{"compound": "second transition state in the aqueous cleavage of the Si-O bond of Si(C(CH3)3)(OH)2-OSiH3 (a cluster model of a low-k film or a silane's monolayer) by HF", "system": "3 further explicit waters, etchant at 1 mol/L, associative path; at this point: H transfer", "method": "B3LYP-D4/C-PCM", "Si(central)–O(leaving) bond length [angstrom]": 1.876, "imaginary frequency (absolute value) [cm-1]": 587}
{"compound": "fourth transition state in the aqueous cleavage of the Si-O bond of SiF3-OAl(OH)3⁻ (a cluster model of a silicate of Al) by water", "system": "3 further explicit waters, in pure water, associative path; at this point: Si-O forms", "method": "B3LYP-D4/C-PCM", "Si(central)–O(leaving) bond length [angstrom]": 1.756, "imaginary frequency (absolute value) [cm-1]": 87, "forming Si–O bond distance [angstrom]": 2.701, "∠(forming bond, bond to LG) [degrees]": 75}
{"compound": "fourth transition state in the aqueous cleavage of the Si-O bond of SiF3-OGa(OH)2(H2O) (a cluster model of a silicate of Ga) by OH⁻", "system": "3 further explicit waters, etchant at 1 mol/L, associative path; at this point: Si-O breaks and H transfer", "method": "B3LYP-D4/C-PCM", "remark": "the vibrations don't confirm a saddle", "Si(central)–O(leaving) bond length [angstrom]": 2.960, "imaginary frequency (absolute value) [cm-1]": 25}
{"compound": "first transition state in the aqueous cleavage of the Si-O bond of Si(OSiH3)(OH)2-OH (a cluster model of SiO2) by HF with H3PO4", "system": "3 further explicit waters, etchant at 1 mol/L, its parts already together, associative path; at this point: Si-F forms and H transfer", "method": "B3LYP-D4/C-PCM", "Si(central)–O(leaving) bond length [angstrom]": 1.656, "imaginary frequency (absolute value) [cm-1]": 171, "forming Si–F bond distance [angstrom]": 2.197, "∠(forming bond, bond to LG) [degrees]": 83}
{"compound": "the fourth transition state in the aqueous cleavage of the Si-O bond of SiF3-OSi(OH)3 (a cluster model of SiO2) by F⁻", "system": "6 further explicit waters, etchant at 1 mol/L, associative path; at this point: H transfer", "method": "B3LYP-D4/C-PCM", "Si(central)–O(leaving) bond length [angstrom]": 1.854, "imaginary frequency (absolute value) [cm-1]": 547}
{"compound": "the third transition state in the aqueous cleavage of the Si-O bond of SiF3-OGa(OH)2(H2O) (a cluster model of a silicate of Ga) by HF with H3O⁺", "system": "3 further explicit waters, etchant at 1 mol/L, its parts already together, associative path; at this point: Si-O forms and H transfer", "method": "B3LYP-D4/C-PCM", "Si(central)–O(leaving) bond length [angstrom]": 1.729, "imaginary frequency (absolute value) [cm-1]": 87, "forming Si–O bond distance [angstrom]": 2.968, "∠(forming bond, bond to LG) [degrees]": 71}
{"compound": "first activated complex in the rupture of the Si-O bond of the SiO2 model cluster Si(OSiH3)(OH)2-OH by H2O in aqueous medium", "system": "3 further explicit waters, in pure water, associative path; at this point: Si-O forms", "method": "B3LYP-D4/C-PCM", "Si(central)–O(leaving) bond length [angstrom]": 1.658, "imaginary frequency (absolute value) [cm-1]": 121, "forming Si–O bond distance [angstrom]": 2.232, "∠(forming bond, bond to LG) [degrees]": 81}
{"compound": "transition state in the aqueous cleavage of the Si-O bond of Si(SiH3)3-OH (a cluster model of silicon) by water (helped by H3PO4)", "system": "3 further explicit waters, etchant at 1 mol/L, direct path with no adduct; at this point: Si-O forms, Si-O breaks and 2 H transfers", "method": "B3LYP-D4/C-PCM", "Si(central)–O(leaving) bond length [angstrom]": 1.833, "imaginary frequency (absolute value) [cm-1]": 305, "forming Si–O bond distance [angstrom]": 2.480, "∠(forming bond, bond to LG) [degrees]": 176}